DFT results

crystal	case	method	remark	principal ¹⁰³Rh hyperfine value (smallest in size) [MHz]	principal ¹⁰³Rh hyperfine value (middle in size) [MHz]	principal ¹⁰³Rh hyperfine value (largest in size) [MHz]	core-polarization part of the isotropic ¹⁰³Rh hyperfine coupling [MHz]
α-alumina	Rh dopant on an Al site, charge +2, spin 1, about C1 symmetry, nucleus: Rh with 6 O at 1.84 to 1.98 Å, part of the defect and with the most spin	HSE06	transition-metal guests' couplings missed their lab check; the orbital term is left out, and may be large	15.6	46.5	49.3	12.5